[PBEsol+D3(BJ)] Cd2ZnBe3Se3Te3 (10-10) surface in P31m, 6.1 Å slab (remark: doubtful: it includes the strain energy of another functional's geometry): surface energy σ = 0.73 J m⁻²